TiCrN (titanium chromium nitride) (P4/nmm, tetragonal) | DFT (PBEsol) | density of electronic states g(E) within roughly 0.4 eV on either side of the Fermi level 0.552 states/eV per atom
IrRh2NiAl4 (R-3m) | MACE-MPA-0 (machine-learned potential) (remark: doubtful: the cell is unstable against strain in DFT) | K_0 201 GPa
Ca4LaSe5 (I4/mmm), (100) surface, 8.3 Å film | HISS (remark: doubtful) | density of electronic states g(E) within roughly 0.2 eV on either side of the Fermi level 0.252 states/eV per atom
NaLiBe2As2 (P-3m1), (11-20) surface, 5.7 Å film | TPSS | electron affinity 3.28 eV
WPdNi2Ge2 (tungsten palladium nickel germanide) (P4mm, tetragonal) | r2SCAN+rVV10 | density of electronic states g(E) within roughly 0.4 eV on either side of the Fermi level 0.663 states/eV per atom
Ca3ZnAl3Ge2 (P-62m), (10-10) surface, 6.0 Å film | hybrid DFT (HSE06) | calculated E_g 0.00 eV
intermetallic CaCu2Al (R-3m, rhombohedral), (10-10)-oriented surface, 12.1 Å thick layer | vdW-DF-C09 | density of electronic states g(E) within roughly 0.2 eV on either side of the Fermi level 0.501 states/eV per atom
intermetallic VPt4 (I4/m, tetragonal), (110)-oriented surface, 4.3 Å thick layer | hybrid DFT (HSE06) | density of electronic states g(E) within roughly 0.2 eV on either side of the Fermi level 0.890 states/eV per atom
AcTlSe2 (actinium thallium selenide) (R-3m, rhombohedral), (10-10)-oriented surface, 13.0 Å thick layer | hybrid DFT (HSE06) | calculated E_g 1.96 eV
V3Cr5 (P4/mmm) | DFT (r2SCAN) | unit-cell edge length a 2.873 Å | c-axis lattice parameter 11.56 Å | ρ 7.181 g/cm3 | average nearest-neighbor distance 2.470 Å | smallest interatomic separation 2.443 Å
Y3Cu4Zn2 (C2/m) | DFT (PBEsol) | cell volume per atom 18.0 A^3/atom
intermetallic Sc4Cu2ZnAl (R-3m, rhombohedral), (11-20)-oriented surface, 11.6 Å thick layer | r2SCAN+rVV10 | density of electronic states g(E) within roughly 0.2 eV on either side of the Fermi level 0.795 states/eV per atom
TlOsOCl4 (C2/m, monoclinic), sheet, 1-layer-thick film | r2SCAN+rVV10 (remark: doubtful) | WF 6.64 eV
Ag3CoC6N6 (P-31m, trigonal), V(Ag)^× center, periodic cell with 32 atoms | hybrid DFT (HSE06) | calculated largest eigenvalue gap in the neighborhood of the Fermi level 4.352 eV | calculated E_LUMO − E_HOMO 0.528 eV | net spin magnetization integrated over the cell 1 μ_B | largest single-site spin moment (m_max) 0.296 μ_B
SiC (P3m1, trigonal), Re(Si) center (site 1 of 5), 1/20 substitution | DFT (r2SCAN) (remark: doubtful: the moment doesn't fit the electron count, so bands are partly filled on this k-mesh) | net spin magnetization integrated over the cell 1.101 μ_B | largest single-site spin moment (m_max) 0.903 μ_B
Mo4Pt3Ag (Cmm2), neutral N interstitial, 32-atom cell | DFT (r2SCAN) | density of electronic states g(E) within roughly 0.4 eV on either side of the Fermi level 0.594 states/eV per atom